First-principles data

[DFT-PBEsol] ordered InAl0.5Ga0.5O3 (R3): bulk modulus = 179 GPa
[DFT-PBEsol] ordered Ga0.25Al0.75Sb0.25As0.75 (Amm2): bulk modulus = 64 GPa
[SevenNet-0 (machine-learned potential)] GdY2Fe9 intermetallic (R3m): bulk modulus = 89 GPa
[PET-MAD-S 1.6 (machine-learned potential)] gallium carbide (Ga13C2) (R-3m): bulk modulus = 70 GPa
[MACE-MPA-0 (machine-learned potential)] magnesium chromium selenide (MgCr2Se4) (Fd-3m): bulk modulus = 65 GPa
[PET-OMat-S+D3(BJ) (machine-learned potential)] ordered MoS1.75Se0.25 (Cm): bulk modulus = 57 GPa
[DFT-PBE] W (tungsten): bulk modulus = 304 GPa; vs lab value: bulk modulus = 300 GPa (single crystal, from elastic constants)
[PET-OMAD-S+D3(BJ) (machine-learned potential)] Al4 As1 B4 P6 Sb1 (Imm2): bulk modulus = 106 GPa
[PET-OMat-S (machine-learned potential)] B1 Na3 S2 Se1 (C2/c): bulk modulus = 16 GPa
[PET-OMat-S (machine-learned potential)] La2Zn6Sn3 intermetallic (P-62m): bulk modulus = 61 GPa
[PET-MAD-S 1.6 (machine-learned potential)] scandium indium aluminum nitride (ScInAlN3) (P3m1): bulk modulus = 217 GPa
[PET-OMat-S (machine-learned potential)] cesium zinc selenide (Cs6ZnSe4) (P63mc): bulk modulus = 15 GPa